| Compound | Space group | Case | Theory | Remark | Result | experimental value |
|---|---|---|---|---|---|---|
| SnPbZr6O8F12 | F-43m | - | SevenNet-0 (machine-learned potential) | - | ΔH_f -3.3 eV/atom | - |
| ScSb3Se2Te4 | Pm | freestanding sheet, 1 monolayer | rev-vdW-DF2 | - | m_e* 0.16 m_e | - |
| SiGe | R3m | Bi substituting for Ge (site 3 of 5), 1 in 20 | GFN1-xTB (tight binding) | - | calculated HOMO-LUMO gap 0.000 eV | - |
| (100)-oriented ordered Zr0.5Hf0.5O2 surface | I-4m2 | 4.0 Å thick film | HSE06@PBE | - | electron affinity 2.3 eV | - |
| (001)-oriented indium surface | I4/mmm | 15.7 Å thick film | DFT (r2SCAN) | - | specific surface energy 0.4 J/m^2 | In (I4/mmm): mean surface energy = 0.63 J/m² (generally measured just below the melting point) |
| ZrTaC2 | P4/mmm | - | PET-OMAD-S (machine-learned potential) | - | cell volume per atom 12 Å3/atom | - |
| BaPbBiSbS6 | Cm | - | DFT (PBE) | - | ΔH_f -0.6 eV/atom | - |
| (11-20)-oriented ordered In0.5Al0.5P0.5As0.5 surface | R3m | 8.1 Å thick film | PBE+D3(BJ) | doubtful: it includes the strain energy of another functional's geometry | specific surface energy 0.9 J/m^2 | - |
| W2MoSi6 | C222 | neutral V_{W} defect, relative to the pure elements, supercell of 36 atoms | DFT (PBEsol) | doubtful: it includes the strain energy of another functional's geometry | formation energy E_f 2.5 eV | - |
| (010)-oriented Fe3Ni surface | Cmmm | 3.9 Å thick film | DFT (PBEsol) | - | mean NN distance 2.389 Å; film thickness (nucleus to nucleus) 1.930 Å; minimum distance between any two atoms 2.329 Å | - |
| W2MoGe2Si4 | Imm2 | neutral V_{Ge} defect, relative to the pure elements, supercell of 27 atoms | TPSS | doubtful: it includes the strain energy of another functional's geometry | formation energy E_f 2.7 eV | - |
| (11-20)-oriented AlInO3 surface | R3c | 7.8 Å thick film | DFT (LDA) | - | electron affinity 5.4 eV | - |